Task: estimate the DD-PBE0 on HSE06 geometries result for the C self-interstitial in 3C-carborundum (3C polytype, charge +1, spin 1/2, about D2 symmetry, nucleus: C with 1 C at 1.31 Å and 2 Si at 1.83 Å, part of the defect and with the most spin, mean of 2 alike).
Answer: isotropic HFCC for ¹³C 14.9 MHz, anisotropic ¹³C HFC A_aniso (A∥ = A_iso + 2A_aniso) 38.3 MHz and integrated spin magnetization in the atom's Voronoi volume 0.343 electrons